Pt2AuCu9 in P4/mmm, neutral Pt vacancy, 48-atom cell; r2SCAN; avg. 1NN radial relaxation around the defect (+ outward, − inward) -0.054 Å; largest displacement of a host atom 0.070 Å
MnTi3C2As2 in P3m1; OFR2; density of states N(E) averaged over approximately E$_F$ ± 0.4 eV 0.441 states/eV per atom; electron spin polarization in an energy window around E$_F$ -4.50 %; highest spin magnetic moment among all atomic sites 2.126 μ_B
CaAu6Zn6 in C2/m, neutral Au vacancy (site 1 of 3), 26-atom cell; LDA; density of states N(E) averaged over approximately E$_F$ ± 0.4 eV 0.304 states/eV per atom
Cu$_6$Ag in I4/mmm, Zn replacing Ag, substitution level 1/5; r2SCAN+SOC; density of states N(E) averaged over approximately E$_F$ ± 0.4 eV 0.280 states/eV per atom